{"compound": "Al(CH3O) on Al-terminated Al3Ta(110)", "method": "rev-vdW-DF2", "minimum Al-Al bond length between adsorbate and surface [angstrom]": 2.48, "shortest adsorbate-to-substrate Al–Ta bond distance [angstrom]": 2.63, "shortest adsorbate-to-substrate O–Al bond distance [angstrom]": 1.97, "C-H bond length of the adsorbed species [angstrom]": 1.10, "Al-O bond length of the adsorbed species [angstrom]": 1.85, "C-O bond length of the adsorbed species [angstrom]": 1.44}